DFT results

Formula	Space group	Functional	Remark	Result
InAl5As6	C2	PET-OMAD-S (machine-learned potential)	-	G_H 33.71 GPa; E_VRH 86.19 GPa; Hill-averaged Poisson ratio 0.278; estimated Vickers hardness (empirical correlation) 5.090 GPa; longitudinal wave speed c_L in a polycrystal 5.183 km/s; shear sound speed (polycrystalline) 2.872 km/s
monoclinic Zn2Mg3Sr4	C2/m, #12	PET-OMat-S (machine-learned potential)	-	G_H 11.03 GPa; E_VRH 28.01 GPa; Hill-averaged Poisson ratio 0.270; longitudinal wave speed c_L in a polycrystal 3.393 km/s; shear sound speed (polycrystalline) 1.906 km/s; θ_D^el 195.6 K
tetragonal InPt2Y2	P4/mbm, #127	PET-MAD-S 1.6 (machine-learned potential)	-	G_H 33.89 GPa; E_VRH 90.47 GPa; second-order elastic constant C11 125.1 GPa; second-order elastic constant C12 81.85 GPa; second-order elastic constant C13 73.17 GPa; second-order elastic constant C33 116.0 GPa
orthorhombic Zr6HfSc	Amm2, #38	MACE-MPA-0 (machine-learned potential)	-	G_H 41.01 GPa; E_VRH 107.1 GPa; Hill-averaged Poisson ratio 0.306; longitudinal wave speed c_L in a polycrystal 4.615 km/s; shear sound speed (polycrystalline) 2.440 km/s; θ_D^el 284.6 K
YRhAu2	I4/mmm	PET-OMat-S (machine-learned potential)	-	G_H 48.51 GPa; E_VRH 129.5 GPa; second-order elastic constant C11 171.7 GPa; second-order elastic constant C12 124.7 GPa; second-order elastic constant C13 101.0 GPa; second-order elastic constant C33 182.4 GPa
orthorhombic NiCu3Co6Ru6	Fmm2, #42	PET-OMat-S (machine-learned potential)	-	G_H 85.22 GPa; E_VRH 222.2 GPa; highest phonon frequency at q = 0 for the cell used in the calculation 275.9 cm⁻¹; Ru3Co3Cu2–Ru3Co3Ni2 mixing energy (Pmm2 endmembers as reference) 1.393 meV per atom; Hill-averaged Poisson ratio 0.303; longitudinal wave speed c_L in a polycrystal 5.432 km/s
Hf4PtPd	P4/mmm	PET-OMat-S (machine-learned potential)	-	G_H 47.40 GPa; E_VRH 127.7 GPa; second-order elastic constant C11 212.6 GPa; second-order elastic constant C12 107.0 GPa; second-order elastic constant C13 121.1 GPa; second-order elastic constant C33 148.9 GPa
Mo3Co5	Cmmm	PET-OMat-S (machine-learned potential)	-	G_H 106.9 GPa; E_VRH 278.4 GPa; highest phonon frequency at q = 0 for the cell used in the calculation 259.5 cm⁻¹; Hill-averaged Poisson ratio 0.302; longitudinal wave speed c_L in a polycrystal 6.187 km/s; shear sound speed (polycrystalline) 3.295 km/s
monoclinic As2SO2	C2, #5	rev-vdW-DF2	-	G_H 10.78 GPa; E_VRH 27.02 GPa; Hill-averaged Poisson ratio 0.254
tetragonal Co3ZrHf2	P4/mmm, #123	r²SCAN	doubtful	G_H 78.51 GPa; E_VRH 199.4 GPa; second-order elastic constant C11 251.0 GPa; second-order elastic constant C12 92.17 GPa; second-order elastic constant C13 88.40 GPa; second-order elastic constant C33 262.7 GPa
chalcopyrite AlAgSe2	-	GGA-PBEsol	-	G_H 17.87 GPa; E_VRH 48.94 GPa; second-order elastic constant C11 80.67 GPa; second-order elastic constant C12 55.14 GPa; second-order elastic constant C13 54.33 GPa; second-order elastic constant C33 73.18 GPa
orthorhombic Ag3Ti3Hf3Hg2Mg	Cmm2, #35	MACE-MPA-0 (machine-learned potential)	-	G_H 35.14 GPa; E_VRH 92.53 GPa; highest phonon frequency at q = 0 for the cell used in the calculation 221.3 cm⁻¹; MgHfTiAg–HgHfTiAg mixing energy (P4mm endmembers as reference) -25.12 meV per atom; Hill-averaged Poisson ratio 0.317; longitudinal wave speed c_L in a polycrystal 3.602 km/s
orthorhombic Co5Cr	Amm2, #38	MEAM (force field)	-	G_H 67.68 GPa; E_VRH 182.5 GPa; Hill-averaged Poisson ratio 0.348; longitudinal wave speed c_L in a polycrystal 5.800 km/s; shear sound speed (polycrystalline) 2.799 km/s; θ_D^el 419.8 K
monoclinic In2SrBa2AsP3	Cm, #8	MACE-MPA-0+D3(BJ) (machine-learned potential)	-	G_H 22.45 GPa; E_VRH 57.80 GPa; highest phonon frequency at q = 0 for the cell used in the calculation 290.4 cm⁻¹; Ba2SrIn2As4–Ba2SrIn2P4 mixing energy (C2/m endmembers as reference) 6.849 meV per atom; Hill-averaged Poisson ratio 0.287; longitudinal wave speed c_L in a polycrystal 3.889 km/s
orthorhombic Hg2Cd4SeSTe4	C222, #21	GGA-PBEsol	-	G_H 14.19 GPa; E_VRH 38.59 GPa; highest phonon frequency at q = 0 for the cell used in the calculation 242.7 cm⁻¹; Cd2HgSTe2–Cd2HgSeTe2 mixing energy (I-4m2 endmembers as reference) -0.269 meV per atom; Hill-averaged Poisson ratio 0.360; longitudinal wave speed c_L in a polycrystal 3.170 km/s
orthorhombic MgCaN12	F222, #22	GGA-PBEsol	-	G_H 18.10 GPa; E_VRH 49.10 GPa; highest phonon frequency at q = 0 for the cell used in the calculation 2253 cm⁻¹; Hill-averaged Poisson ratio 0.356; longitudinal wave speed c_L in a polycrystal 5.925 km/s; shear sound speed (polycrystalline) 2.799 km/s
tetragonal Cu4HfY	P4/mmm, #123	SevenNet-l3i5 (machine-learned potential)	-	G_H 32.44 GPa; E_VRH 88.53 GPa; second-order elastic constant C11 127.3 GPa; second-order elastic constant C12 97.16 GPa; second-order elastic constant C13 92.52 GPa; second-order elastic constant C33 169.9 GPa
triclinic Be2GeSiAs3P	P1, #1	MACE-MPA-0+D3(BJ) (machine-learned potential)	-	G_H 46.46 GPa; E_VRH 119.3 GPa; highest phonon frequency at q = 0 for the cell used in the calculation 578.7 cm⁻¹; Be2GeSiP4–Be2GeSiAs4 mixing energy (I-4 endmembers as reference) -1.053 meV per atom; Hill-averaged Poisson ratio 0.284; longitudinal wave speed c_L in a polycrystal 6.048 km/s
monoclinic Nb5C2	C2/c, #15	PET-OMAD-S (machine-learned potential)	-	G_H 47.20 GPa; E_VRH 131.0 GPa; Hill-averaged Poisson ratio 0.388; longitudinal wave speed c_L in a polycrystal 5.686 km/s; shear sound speed (polycrystalline) 2.432 km/s; θ_D^el 335.4 K
LaPd3Ge	Imma	PET-MAD-S 1.6 (machine-learned potential)	-	G_H 34.75 GPa; E_VRH 94.14 GPa; Hill-averaged Poisson ratio 0.354; longitudinal wave speed c_L in a polycrystal 4.180 km/s; shear sound speed (polycrystalline) 1.985 km/s; θ_D^el 245.0 K
triclinic Sn6TeSe3S4	P1, #1	PET-OMat-S (machine-learned potential)	-	G_H 7.26 GPa; E_VRH 19.57 GPa; highest phonon frequency at q = 0 for the cell used in the calculation 226.1 cm⁻¹; Sn3Te2S2–Sn3Se2S2 mixing energy (C2/m endmembers as reference) 3.768 meV per atom; Hill-averaged Poisson ratio 0.348; longitudinal wave speed c_L in a polycrystal 2.502 km/s
monoclinic Sn4TiS5Se5	Cm, #8	rVV10	-	G_H 17.44 GPa; E_VRH 44.70 GPa; Hill-averaged Poisson ratio 0.282
Sc6PtSe2	P-62m	SevenNet-0 (machine-learned potential)	-	G_H 28.28 GPa; E_VRH 77.12 GPa; second-order elastic constant C11 120.4 GPa; second-order elastic constant C12 75.46 GPa; second-order elastic constant C13 75.33 GPa; second-order elastic constant C33 161.4 GPa
tetragonal BiZrY	P4/nmm, #129	MACE-MPA-0 (machine-learned potential)	-	G_H 32.84 GPa; E_VRH 87.16 GPa; second-order elastic constant C11 106.6 GPa; second-order elastic constant C12 84.01 GPa; second-order elastic constant C13 58.45 GPa; second-order elastic constant C33 141.5 GPa